DFT results

Task: estimate the HSE06 result for Ba4SbCl5 in Pmn21.
Answer: calculated direct band gap 1.71 eV and calculated E_g^SOC 1.68 eV

Q: What does HSE06 give for meisserite (Na5UO2(HSO4)(SO4)3·H2O)?
A: The calculated direct band gap is 3.95 eV and the calculated E_g^SOC is 3.73 eV.

Q: What does r2SCAN give for CaSiTeO6 in P312?
A: The calculated direct band gap is 4.61 eV.

Task: estimate the HSE06 result for Li2Sn(OH)6 in P21/c.
Answer: calculated direct band gap 5.95 eV, calculated E_g^SOC 5.95 eV, mass density 3.03 g/cc and E_hull (compound itself excluded from the hull) -6 meV per atom